Simulation summary

HSE06 on r²SCAN geometries predicts that an O atom (bonded to 1 In, 2 Ga and 1 Zn at 1.91 to 2.15 Å) in amorphous InGaZnO4 quenched at 270 K/ps (defect-free, melt-quenched sample 6) (remark: such values missed their lab check; a learned potential made the glass) has an electric quadrupole coupling constant C_Q of the O-17 nucleus of -2.70 MHz.